Computed values

When the reaction CH3CH(CH3)OH* → CH3CH(CH3)O* + H* on Ru(0001) precovered with 0.6 cymene per nm² (1.59 nm² cell, cymene: p-cymene) is calculated with rev-vdW-DF2 (remark: this method missed its lab check on clean surfaces' barriers), the activation barrier relative to the adsorbed reactant is 0.65 eV.
We ran optB88-vdW//rev-vdW-DF2 on the reaction CH3OH* → CH3* + OH* on Mo(321) precovered with 7.2 Cl per nm² (1.11 nm² cell) (remark: the same calculation in rev-vdW-DF2 missed its lab check on clean surfaces' barriers) and found that its activation barrier relative to the adsorbed reactant is 0.92 eV, its reverse barrier referenced to the products adsorbed separately is 2.37 eV and its E<sub>TS</sub>(covered) − E<sub>TS</sub>(clean), both relative to the gas phase is 0.23 eV.
When the bond scission of adsorbed CHCCHCHC that gives CCHCHC* and CH* on the Al-terminated (10-11) surface of Ni<sub>2</sub>Al<sub>3</sub> is calculated with r2SCAN+rVV10//rev-vdW-DF2 (remark: the same calculation in rev-vdW-DF2 missed its lab check), the activation barrier relative to the adsorbed reactant is 1.24 eV.
When the reaction NiCp(NO)* → Ni(NO)* + (Cp)* on Al/Ni-terminated NiAl(110) precovered with 2.1 CH3CH(CH2)CH3 per nm² (0.94 nm² surface supercell) is calculated with r2SCAN+rVV10//rev-vdW-DF2 (remark: the same calculation in rev-vdW-DF2 missed its lab check on clean surfaces' barriers; a lower path may have been missed; DFT didn't follow the whole path), the activation barrier relative to the adsorbed reactant is 2.51 eV and the transition-state level on the energy profile, with the gas-phase reactant as zero is -0.31 eV.
When SiCl<sub>2</sub>I<sub>2</sub>* → SiCl<sub>2</sub>I* + I* on Co/Si-terminated CoSi<sub>2</sub>(110) is calculated with rev-vdW-DF2 (remark: this method missed its lab check), the activation barrier relative to the adsorbed reactant is 0.25 eV and the transition-state level on the energy profile, with the gas-phase reactant as zero is -0.75 eV.
We ran RPBE//rev-vdW-DF2 on the reaction Al(C2H5)(Cp)* → Al(Cp)* + C2H5* on Al/Cu-terminated η2-CuAl(001) (axes b < c < a) and found that its activation barrier relative to the adsorbed reactant is 0.09 eV.
When the reaction Si3H8* → SiH3SiH2* + SiH3* on Si-terminated TaSi2(10-12) precovered with 7.9 CH3O per nm² (1.53 nm² cell) is calculated with optB88-vdW//rev-vdW-DF2 (remark: the same calculation in rev-vdW-DF2 missed its lab check on clean surfaces' barriers; the surface itself rearranges; the layer rearranges into a lower form than its reference; an adsorbed state may be short-lived; it may split as it lands; the layer has a lower arrangement that the search missed; counts from the reactant's rearranged layer; the top may be too high, as its layer is in a higher form than the reactant's; the search may have missed a lower arrangement of the layer; may include a further rebuilding of the surface; getting through the layer probably has a higher barrier; only an estimate, as no saddle converged), the activation barrier relative to the adsorbed reactant is 1.82 eV.
When the reaction SiH3N(CH3)2* → SiH2N(CH3)2* + H* on Ru/Si-terminated CsCl-type RuSi(110) precovered with 12.3 F per nm² (0.97 nm² cell) is calculated with RPBE//rev-vdW-DF2 (remark: the surface itself rearranges; the layer rearranges into a lower form than its reference; an adsorbed state may be short-lived; it may split as it lands; the layer has a lower arrangement that the search missed; counts from the reactant's rearranged layer; may include a further rebuilding of the surface), the activation barrier relative to the adsorbed reactant is 0.49 eV.
When the reaction H2O2* → 2 OH* on Ir(111) precovered with 1.9 hfac per nm² (1.61 nm² cell, hfac: hexafluoroacetylacetonate) is calculated with optB88-vdW//rev-vdW-DF2 (remark: the same calculation in rev-vdW-DF2 missed its lab check on clean surfaces' barriers; an adsorbed state may be short-lived; the saddle has no imaginary mode on a rigid slab; the saddle is mainly another motion than the bond's breaking), the activation barrier relative to the adsorbed reactant is 0.01 eV.
We ran RPBE//rev-vdW-DF2 on the surface reaction CH<sub>3</sub>C(O)<sub>2</sub>CHC(C)O_ads → CH<sub>3</sub>C(O)<sub>2</sub>CHCO_ads + C<sub>ads</sub> over Rh(100) and found that its activation barrier relative to the adsorbed reactant is 0.85 eV.
When Br elimination from adsorbed SiBrN(CH<sub>3</sub>)<sub>2</sub> to adsorbed SiN(CH<sub>3</sub>)<sub>2</sub> on Si-terminated ZrSi<sub>2</sub>(021) (lattice axes c < a < b) is calculated with rev-vdW-DF2 (remark: this method missed its lab check; the barrier may be too low, as DFT didn't follow the whole path), the activation barrier relative to the adsorbed reactant is 0.12 eV.
When PH<sub>3</sub>* → PH<sub>2</sub>* + H* on Al/Ru-terminated RuAl(110) is calculated with RPBE//rev-vdW-DF2 (remark: the saddle is mainly another motion than the bond's breaking), the activation barrier relative to the adsorbed reactant is 0.11 eV and the transition-state level on the energy profile, with the gas-phase reactant as zero is -1.12 eV.
We ran rev-vdW-DF2 on the decomposition of surface-bound CH<sub>2</sub>CCH<sub>2</sub> to surface-bound CH<sub>2</sub>CCH and hydrogen adatom on Pt(111) (remark: this method missed its lab check) and found that its activation barrier relative to the adsorbed reactant is 0.76 eV and its transition-state level on the energy profile, with the gas-phase reactant as zero is -1.66 eV.
We ran rev-vdW-DF2 on the reaction Al(N(CH3)2)(iPr-amd)* → Al(N(CH3)2)* + iPr-amd* on Al/Cu-terminated θ-CuAl2(101) (iPr-amd: N,N'-diisopropylacetamidinate) (remark: this method missed its lab check; the saddle has no imaginary mode on a rigid slab; the surface itself rearranges; the barrier may be too low, as DFT didn't follow the whole path; DFT didn't follow the whole path) and found that its activation barrier relative to the adsorbed reactant is 1.57 eV.
When H loss from CH<sub>3</sub>CH<sub>2</sub>C* to give CH<sub>3</sub>CHC* and H* on the Si-terminated (210) facet of HfSi (axis convention b < c < a) is calculated with r2SCAN+rVV10//rev-vdW-DF2 (remark: the same calculation in rev-vdW-DF2 missed its lab check), the activation barrier relative to the adsorbed reactant is 0.59 eV.
We ran RPBE//rev-vdW-DF2 on the reaction CoCl<sub>2</sub>* → CoCl* + Cl* on Al/Co-terminated CoAl(110) precovered with 6.6 Cl per nm² (0.91 nm² surface supercell) (remark: the saddle has no imaginary mode on a rigid slab) and found that its activation barrier relative to the adsorbed reactant is 0.50 eV, its reverse barrier referenced to the products adsorbed separately is 0.39 eV and its transition-state level on the energy profile, with the gas-phase reactant as zero is -0.13 eV.
We ran r2SCAN+rVV10//rev-vdW-DF2 on the reaction AlH3(N(CH3)3)* → AlH2(N(CH3)3)* + H* on Al/Rh-terminated RhAl(110) precovered with 3.0 PF3 per nm² (1.01 nm² surface supercell) (remark: the same calculation in rev-vdW-DF2 missed its lab check on clean surfaces' barriers) and found that its activation barrier relative to the adsorbed reactant is 0.05 eV, its transition-state level on the energy profile, with the gas-phase reactant as zero is -3.43 eV and its E<sub>TS</sub>(covered) − E<sub>TS</sub>(clean), both relative to the gas phase is 0.12 eV.
We ran RPBE//rev-vdW-DF2 on the reaction Mo((CH3)3CN)2(N(CH3)2)2* → Mo(CH3C(CH2)(CH3)N)((CH3)3CN)(N(CH3)2)2* + H* on Si-terminated tetragonal MoSi2(112) precovered with 2.4 N(CH3)2 per nm² (1.65 nm² cell) (remark: the layer rearranges into a higher form than its reference, and a lower one may exist; the reactant is unbound in this method, so this means little) and found that its activation barrier relative to the adsorbed reactant is 2.14 eV.
We ran rev-vdW-DF2 on the reaction SiH2Cl2* → SiHCl2* + H* on Ni-terminated δ-Ni2Si(100) (axes b < a < c) precovered with 2.9 PF3 per nm² (1.05 nm² cell) (remark: this method missed its lab check on clean surfaces' barriers; the layer rearranges into a higher form than its reference, and a lower one may exist; it may split as it lands) and found that its activation barrier relative to the adsorbed reactant is 0.04 eV.
When the reaction SiH3CH3* → SiH2CH3* + H* on Si-terminated C54-TiSi2(111) precovered with 3.9 (Cp) per nm² (1.82 nm² surface supercell) is calculated with optB88-vdW//rev-vdW-DF2 (remark: the same calculation in rev-vdW-DF2 missed its lab check on clean surfaces' barriers; the layer has a lower arrangement that the search missed), the activation barrier relative to the adsorbed reactant is 1.05 eV and the transition-state level on the energy profile, with the gas-phase reactant as zero is 0.62 eV.
When H elimination from adsorbed CH<sub>2</sub> to adsorbed CH on Si-terminated IrSi(011) (lattice axes b < a < c) carrying 7.6 preadsorbed Si/nm² (1.57 nm² surface supercell) is calculated with optB88-vdW//rev-vdW-DF2 (remark: the same calculation in rev-vdW-DF2 missed its lab check on clean surfaces' barriers), the activation barrier relative to the adsorbed reactant is 1.35 eV, the reverse barrier referenced to the products adsorbed separately is 1.78 eV and the E<sub>TS</sub>(covered) − E<sub>TS</sub>(clean), both relative to the gas phase is -0.99 eV.
When scission of surface-bound HfH(NH) into surface-bound HfH and NH on the Hf/N termination of HfN(100) is calculated with r2SCAN+rVV10//rev-vdW-DF2 (remark: the same calculation in rev-vdW-DF2 missed its lab check), the activation barrier relative to the adsorbed reactant is 2.46 eV.
We ran r2SCAN+rVV10//rev-vdW-DF2 on the surface reaction SiH<sub>3</sub>N(CH<sub>3</sub>)<sub>2</sub>(a) → N(CH<sub>3</sub>)<sub>2</sub>(a) + SiH<sub>3</sub>(a) on Si-terminated Mo<sub>3</sub>Si(110) with Mo preadsorbed at 17.7 atoms nm⁻² (1.35 nm² surface supercell) (remark: the same calculation in rev-vdW-DF2 missed its lab check on clean surfaces' barriers; it may split as it lands; further bonds break past the saddle) and found that its activation barrier relative to the adsorbed reactant is 0.18 eV.
We ran optB88-vdW//rev-vdW-DF2 on the reaction TaHCp2* → TaCp2* + H* on N-terminated ε-TaN(10-11) (remark: the same calculation in rev-vdW-DF2 missed its lab check; an adsorbate's ring lies on the surface, and has nearly left its metal) and found that its activation barrier relative to the adsorbed reactant is 0.50 eV.